Simulation summary

| compound | space group | functional | remark | result |
|---|---|---|---|---|
| Ho2Mo2C3 | C2/m | r2SCAN meta-GGA | - | zz component of the Mo electric-field-gradient tensor in its principal axis system -8.62 ×10²¹ V/m²; EFG asymmetry (Mo) 0.18; Mo quadrupolar coupling constant CQ (absolute value) 4.59 MHz; highest zero-field quadrupole resonance frequency of the Mo nuclei 1.37 MHz |
| Sc2NiP2 | P6_3/mmc | r2SCAN meta-GGA | - | mean imaginary part of the interband dielectric function from 800 to 2500 nm 19 |
| Ca4PtGa | C2/c | r2SCAN meta-GGA | - | N(EF) including spin-orbit coupling 0.64 per eV per atom |
| Cs2YCuBr6 | Fm-3m | r²SCAN+rVV10 shifted to the HSE06 gap | - | long-wavelength index of refraction 1.87; electronic contribution to the dielectric constant 3.48; n(589 nm) 1.91; Abbe number Vd 28; optical absorption edge at 1 μm⁻¹ (direct transitions only) 4.34 eV; calculated onset energy in excess of the band gap Eg 0.20 eV |
| LaRuZn2 | Pnma | r2SCAN meta-GGA | - | optical dielectric constant (real part, 633 nm) 3.6; dielectric loss factor ε″ at 633 nm wavelength 22 |
| PdSb2F12 (palladium(II) hexafluoroantimonate) | P-1 | r²SCAN+rVV10 | - | energy offset between the first and second valence bands 0.72 eV |
| Co2TiTe3 | P2_1/m | r²SCAN+rVV10 | - | absolute local spin moment on Ti including SOC 0.21 μ_B |
| Rb2WOCl5 | I4mm | r²SCAN+U+rVV10 | - | absolute local spin moment on W including SOC 0.32 μ_B |
| Ba2HoPaO6 | Fm-3m | r2SCAN meta-GGA | - | formation energy -3.6 eV/atom |
| LaHf2F11 | Ibam | r²SCAN + SOC | - | band gap Eg including spin-orbit coupling (r2SCAN) 7.20 eV |
| C6H18Si2Te | C2/c | r²SCAN+rVV10 | - | electron band mass 1.70 mₑ |
| AgAsO2 | C2 | HSE06 hybrid DFT | - | calculated smallest direct band-gap energy Eg,dir 3.85 eV; bandgap calculated with spin–orbit coupling (SOC) 3.61 eV |
| Rb2U3SnS8 | R3m | r²SCAN+rVV10 | - | electron DOS effective mass 5.4 mₑ; conduction-band effective DOS at 300 K 3.1e+20 cm⁻³; CB1–CB2 separation within the CBM spin channel 0.04 eV; separation between the spin-up and spin-down conduction band minima 0.67 eV; mh* 11 mₑ; m*_DOS,h 7.7 mₑ |
| Nd3MnAlS7 | P6_3 | HSE06 hybrid DFT | 4f levels left out | calculated smallest direct band-gap energy Eg,dir 2.99 eV |
| MoFe2Ni | P4/mmm | r2SCAN meta-GGA | - | mean imaginary part of the interband dielectric function from 800 to 2500 nm 43 |
| double perovskite La2NiPtO6 | - | HSE06 hybrid DFT | - | maximum absolute site-projected moment within Ni spheres 1.69 μ_B |